First-principles data

formula & space group & system & theory & remark & result \\
\hline
rhombohedral MgMnC2O6 & #148 & neutral manganese-site vacancy (V(Mn)), supercell size: 40 atoms & B1WC & - & calculated largest gap near E_F 1.483 eV; calculated gap between the highest occupied and lowest unoccupied levels 0.756 eV; net μ_spin per cell 13 μ_B; largest on-site spin moment 4.574 μ_B \\
scheelite ScVO4 & - & tungsten-for-vanadium substitution (W(V)), 1-in-8 replacement & LDA & - & net μ_spin per cell 0.955 μ_B; largest on-site spin moment 0.563 μ_B \\
tetragonal BaGa2Ge2 & #139 & (100) face, slab thickness = 8.9 Å & r²SCAN+D3(BJ)-ATM & - & density of states N(E) averaged over approximately E_F ± 0.2 eV 0.366 states/eV per atom \\
BeGaAlTe4 & I-4 & neutral Al-on-Ga antisite, 35-atom cell & r2SCAN & - & average outward movement of the atoms coordinating the defect site -0.006 Å; max. displacement of host atoms 0.010 Å \\
hexagonal Hf3Pt2NiAl3 & #189 & - & PBEsol & - & elastic modulus C33 217.1 GPa; elastic modulus C44 110.8 GPa; Poisson's ratio (Hill) 0.289; polycrystalline P-wave velocity 4.849 km s⁻¹; polycrystalline shear wave velocity 2.640 km s⁻¹; elastic Debye temperature θ_D 344.1 K \\
SrAu2SnSe2S2 & C2 & - & PET-MAD-S 1.6 (machine-learned potential) & doubtful: it relaxed to a cell whose proportions differ from the given one's by over 8% & formation energy per atom -0.80 eV per atom \\
monoclinic Mg2Cd8S6Te3Se & #6 & - & HSE06 & - & V/N 28.2 A^3/atom \\
cubic ThFe4P12 & #204 & - & HSE06 & - & calculated largest gap near E_F 1.067 eV; calculated gap between the highest occupied and lowest unoccupied levels 1.067 eV \\